Computed values

Within LAK, O vacancy in monoclinic HfO₂(010) stack with TiN(001) electrodes and 7.5 extra O per nm² (in monoclinic HfO₂, 6.7 Å from the outermost electrode layer at interface 2, site with 3 Hf nearest neighbours, areal density 9.4×10¹³ cm⁻²) (remark: one site in one model) is found to have a formal charge state of the defect at the electrode's E_F of 2 e and a change in the electrode's Bader electron count caused by the defect of 0.76.